DFT results

crystal & space group & case & theory & remark & average DOS within approximately ±0.4 eV of the Fermi level [states/eV per atom] \\
\hline
BaMgZn2Ga2 & No. 164 & Li replacing Zn, 1 in 18 & r²SCAN & - & 0.418 \\
Ca2Ir3Si & No. 166 & neutral Ir-on-Si antisite defect, 24-atom cell & TASK & - & 0.536 \\
TaNb2ReS8 & No. 44 & Se replacing S (site 3 of 4), 1 in 16 & rVV10 & doubtful: the cells may differ in a second way, such as a distortion that only some of them made, so their differences needn't come from the stated change & 0.394 \\
NaBa3Ta2O9 & No. 164 & neutral missing Ta atom, 45-atom cell & HSE06 & - & 0.482 \\
zeta′-Au5Sn & - & - & HSE06 & doubtful: the k-mesh, or the interpolation on it, may be too coarse & 0.217 \\
Sc5Si3 & No. 193 & Hf replacing Sc (8-fold site), 1 in 30 & HISS & - & 0.412 \\
Ca2PdZn7 & No. 21 & Y replacing Ca, 1 in 6 & SOGGA & doubtful & 0.419 \\
La8IrPt5 & I-4 & Hf substituting for La (next to 3 Pt), 12.5% Hf & r2SCAN+rVV10 & - & 0.750 \\